DFT-r2SCAN predicts that BaRh2Sn2 in Fddd has an interband ε2 (0.5 eV) of 55, an interband ε2 (0.75 eV) of 33, an interband ε2 (1 eV) of 20, an interband ε2 (1.25 eV) of 15, an interband ε2 (1.5 eV) of 15 and an interband ε2 (2 eV) of 10.
DFT-r2SCAN predicts that GaHfRh4Zn2 in P4/mmm has an interband ε2 (3 eV) of 17 and an interband ε2 (5 eV) of 8.4.
r2SCAN+rVV10 predicts that Na6AgBr8 in Fm-3m has an interband ε2 (3 eV) of 0.32 and an interband ε2 (5 eV) of 0.32.
DFT-r2SCAN gives Mg3Zr2 in R-3m an interband ε2 (0.5 eV) of 108, an interband ε2 (0.75 eV) of 97, an interband ε2 (1 eV) of 67, an interband ε2 (1.25 eV) of 52, an interband ε2 (1.5 eV) of 37 and an interband ε2 (2 eV) of 21.
DFT-r2SCAN gives Ta3GaN in Cmcm an interband ε2 (0.5 eV) of 50, an interband ε2 (0.75 eV) of 40, an interband ε2 (1 eV) of 36, an interband ε2 (1.25 eV) of 30, an interband ε2 (1.5 eV) of 31 and an interband ε2 (2 eV) of 26.
DFT-r2SCAN gives BaGa2Ni3 in C2/m an interband ε2 (0.5 eV) of 68, an interband ε2 (0.75 eV) of 38, an interband ε2 (1 eV) of 28, an interband ε2 (1.25 eV) of 22, an interband ε2 (1.5 eV) of 18 and an interband ε2 (2 eV) of 13.
DFT-r2SCAN predicts that NbZn7 in Fm-3m has an interband ε2 (3 eV) of 30 and an interband ε2 (5 eV) of 6.8.
DFT-r2SCAN gives Mg9Sr3Zn2 in Immm an interband ε2 (0.5 eV) of 97, an interband ε2 (0.75 eV) of 67, an interband ε2 (1 eV) of 40, an interband ε2 (1.25 eV) of 23, an interband ε2 (1.5 eV) of 20 and an interband ε2 (2 eV) of 11.
DFT-r2SCAN predicts that GaScZn2 in Cmcm has an interband ε2 (0.5 eV) of 51, an interband ε2 (0.75 eV) of 49, an interband ε2 (1 eV) of 41, an interband ε2 (1.25 eV) of 36, an interband ε2 (1.5 eV) of 26 and an interband ε2 (2 eV) of 21.
DFT-r2SCAN gives Sc2Ir5AlB2 in P4/mbm an interband ε2 (3 eV) of 15 and an interband ε2 (5 eV) of 13.
DFT-r2SCAN predicts that In4Sr3Zn2 in C2/m has an interband ε2 (3 eV) of 11 and an interband ε2 (5 eV) of 3.8.
DFT-r2SCAN predicts that La3Mg2Ag3 in P63/mcm has an interband ε2 (0.5 eV) of 85, an interband ε2 (0.75 eV) of 57, an interband ε2 (1 eV) of 37, an interband ε2 (1.25 eV) of 30, an interband ε2 (1.5 eV) of 27 and an interband ε2 (2 eV) of 15.
DFT-r2SCAN gives Ti3GaH in Pm-3m an interband ε2 (0.5 eV) of 83, an interband ε2 (0.75 eV) of 62, an interband ε2 (1 eV) of 48, an interband ε2 (1.25 eV) of 38, an interband ε2 (1.5 eV) of 26 and an interband ε2 (2 eV) of 17.
DFT-r2SCAN gives Au3GaY2Zn4 in P-4m2 an interband ε2 (0.5 eV) of 96, an interband ε2 (0.75 eV) of 48, an interband ε2 (1 eV) of 33, an interband ε2 (1.25 eV) of 20, an interband ε2 (1.5 eV) of 14 and an interband ε2 (2 eV) of 8.8.
DFT-r2SCAN gives Zr2As in P-62m an interband ε2 (0.5 eV) of 45, an interband ε2 (0.75 eV) of 33, an interband ε2 (1 eV) of 33, an interband ε2 (1.25 eV) of 37, an interband ε2 (1.5 eV) of 38 and an interband ε2 (2 eV) of 26.
DFT-r2SCAN predicts that AuC2PSc4 in P-6m2 has an interband ε2 (3 eV) of 11 and an interband ε2 (5 eV) of 7.7.